Calculated properties

A neutral iridium-on-potassium antisite in potassium hexafluoroiridate(IV) [P-3m1] (27-atom cell, from the pure elements) was studied in r2SCAN, where its defect formation energy equals 7.59 eV. Within r2SCAN+SOC, Ta2WCu intermetallic [P4/mmm] is found to have a volume of 15.9 Å³ per atom. Within r2SCAN+SOC, lanthanum hafnium niobium nitride (LaHfNbN3) [P21/m] is found to have a density of states within about 0.4 eV of the Fermi level of 0.312 states/eV per atom. niobium selenide (Nb3Se) [Pm-3n] was studied in PBEsol, where its bulk modulus equals 181 GPa.